DFT results

- single SnS₂ sheet on a polar monolayer Ga₂Se₃ substrate of the α-In₂Se₃ structure type, 1×1 on 1×1 cells, the polar layer strained to fit: r2SCAN+rVV10 (remark: not checked against measurements) biaxial strain of the α-In2Se3-type Ga2Se3 layer -3.21 %, in-plane biaxial strain of the SnS₂ layer 0.00 %